DFT results

Task: estimate the MS0 result for CdZnPtRh (No. 47).
Answer: formation energy -0.2 eV per atom

Task: estimate the optB88-vdW result for PtMgP (No. 187).
Answer: lowest optical phonon at the zone centre (negative if imaginary) 141.4 cm⁻¹